Simulation summary

r2SCAN meta-GGA gives an H atom (neighbours Ga at 1.68 Å (which has 3 O), Ga at 1.98 Å (3 O); nearest O at 2.64 and 2.79 Å) at an O vacancy holding one H (charge 0; as H on metal; the missing O was bonded to 1 In and 2 Ga; nearest metals Ga at 1.8 Å, Ga at 2.2 Å, In at 2.4 Å, In at 3.2 Å and In at 3.7 Å) in amorphous InGaZnO4 (cooled at 3 K/ps) (remark: a learned potential made the glass; it may ionize in a larger cell; this form is never the stable one in HSE06) a net s spin on the atom (in its PAW sphere) of 0.002 electrons.